DFT results

A neutral missing tungsten atom (Va_W) (site 1 of 3) in VW3Se8 [#25] (24-atom supercell) was studied in HSE06+D3(BJ), where its density of states within about 0.4 eV of the Fermi level equals 0.168 states/eV per atom. Within r2SCAN, Al substituting for Ge in CaYPd5Ge2 [P4/mmm] (1 in 8) is found to have a density of states within about 0.4 eV of the Fermi level of 0.460 states/eV per atom. S substituting for Te in Y6RhTe2 [P31m] (1 in 6) was studied in PBEsol, where its density of states within about 0.4 eV of the Fermi level equals 1.004 states/eV per atom. Within r2SCAN+SOC, a scandium dopant on a tantalum site (ScTa) (site 2 of 2) in Ta4NbIr5 [#123] (1 in every 16 substituted) is found to have a density of states within about 0.4 eV of the Fermi level of 0.763 states/eV per atom. Within PBEsol, a copper dopant on an iron site (CuFe) in L21 Co2FeAl (1 in every 8 substituted) is found to have a density of states within about 0.4 eV of the Fermi level of 0.519 states/eV per atom, a spin polarisation near the Fermi level of -6.87 %, a net spin moment of the cell of 33.89 μB and a largest spin moment on one atom of 2.731 μB. Within r2SCAN, NbIr3 [Pm-3m] is found to have a density of states within about 0.4 eV of the Fermi level of 0.390 states/eV per atom. Within HSE06, Fe substituting for Au (next to 9 Au and 3 Sn) in Au5Sn [R32] (1 in 20) is found to have a density of states within about 0.4 eV of the Fermi level of 0.225 states/eV per atom, a spin polarisation near the Fermi level of -14.12 %, a net spin moment of the cell of 3.834 μB and a largest spin moment on one atom of 3.634 μB. A neutral Nb-on-Ti antisite (site 3 of 3) in Ti3NbAl2C2 [P3m1] (32-atom cell) was studied in PBEsol, where its density of states within about 0.4 eV of the Fermi level equals 0.357 states/eV per atom. Within HSE06, TiHfCN [#25] is found to have a density of states within about 0.4 eV of the Fermi level of 0.219 states/eV per atom. Within r2SCAN, Nb2CoNi3 [#194] is found to have a density of states within about 0.4 eV of the Fermi level of 1.225 states/eV per atom, a spin polarisation near the Fermi level of 0.67 % and a largest spin moment on one atom of 1.577 μB. Ti2AlC MAX phase [P63/mmc] was studied in MS2, where its density of states within about 0.4 eV of the Fermi level equals 0.388 states/eV per atom. Within PBEsol, a zinc dopant on a cobalt site (ZnCo) in Fe5Co [#164] (Zn doping level: 12.5%) (remark: doubtful) is found to have a density of states within about 0.4 eV of the Fermi level of 1.267 states/eV per atom, a spin polarisation near the Fermi level of 2.83 %, a net spin moment of the cell of 7.254 μB and a largest spin moment on one atom of 1.358 μB. Within PBEsol, Pd substituting for Ag (next to 10 Ag and 2 As) in Ag8As [I4/mmm] (1 in 24) is found to have a density of states within about 0.4 eV of the Fermi level of 0.309 states/eV per atom. La8Ge3AsTe4 [#166] was studied in HSE06, where its density of states within about 0.4 eV of the Fermi level equals 0.202 states/eV per atom. Within r2SCAN, neutral antisite antimony on the silver sublattice (Sb_Ag) in V3Ag2SbS6 [#189] (36-atom supercell) is found to have a density of states within about 0.4 eV of the Fermi level of 0.394 states/eV per atom. Ta substituting for Zr in C15 ZrMo2 [Fd-3m] (1 in 8) was studied in PBEsol, where its density of states within about 0.4 eV of the Fermi level equals 0.622 states/eV per atom.